* hydroxylated monoclinic ZrO2(-111) surface bearing 4.5 bridging OH per nm², reaction O-Ti(OiPr)3* + H2O → O-Ti(OH)(OiPr)2* + iPrOH (co-reactant's ligand exchange; following O-H* + Ti(OiPr)4 → O-Ti(OiPr)3* + iPrOH; the grafted Ti is bonded to two O of the surface), simulation cell of area 1.33 nm²: r2SCAN+rVV10 (remark: charges from the smooth valence density) atoms-in-molecules (Bader) charge on the reacting titanium in the activated complex 2.29 e, atoms-in-molecules (Bader) charge on the reacting hydrogen in the activated complex 0.65 e